Q: What does r²SCAN+rVV10 give for non-crystalline Al0.62Mg0.2Ti0.18O1.49 (remark: a learned potential made the glass)?
A: The density is 3.270 g/cm³, the elastic modulus is 138 GPa, the average coordination number of the cations is 4.83, the average nearest-neighbor bond length is 1.881 angstrom and the energy of formation ΔE_f is -3.20 eV atom⁻¹.